Simulation summary

Crystal & System & Method & Remark & Energy of the +1/-1 transition level relative to the valence-band edge of SnO [eV] \\
\hline
a regular Sn-Al bond with added F near the interface of amorphous Al2O3 on SnO(001) & 0.7 Å into the SnO from interface 1 & HSE06+D3(BJ) & one site in one model; one charge is only metastable; the passivant doesn't stay bonded at the defect; this method missed its lab check & -0.12 \\